Ga4Al2N3P3 [R3], As substituting for N, 1 in 6 by DFT (r2SCAN) -> calculated electronic gap between occupied and empty levels 0.000 eV
chalcopyrite AgAlS2 [I-42d], Ge substituting for S, 1 in 16 by hybrid DFT (HSE06) -> calculated electronic gap between occupied and empty levels 1.139 eV
triclinic SnCdPSb [P1] by DFT (PBEsol) -> calculated electronic gap between occupied and empty levels 0.025 eV
tetragonal CoLaC2 [P41], Rh-on-Co substitution, 12.5% Rh doping by DFT (r2SCAN) -> calculated electronic gap between occupied and empty levels 0.000 eV
monoclinic Al2Ga4N5P [Cm], neutral Ga vacancy (site 3 of 4), periodic cell with 36 atoms by hybrid DFT (HSE06) -> calculated electronic gap between occupied and empty levels 0.000 eV, highest spin moment of any atom 0.540 Bohr magnetons
1T-titanium disulfide, Re-on-Ti substitution, 1 in every 9 substituted by DFT (r2SCAN) -> calculated electronic gap between occupied and empty levels 0.000 eV
Ga5AlAsSb5 [P3m1], Ge substituting for Ga (site 2 of 5), 1 in 15 by hybrid DFT (HSE06) -> calculated electronic gap between occupied and empty levels 0.000 eV
monoclinic Sc2SrTe4 [P21/m], neutral Sr vacancy, periodic cell with 28 atoms by DFT (PBEsol) -> calculated electronic gap between occupied and empty levels 0.076 eV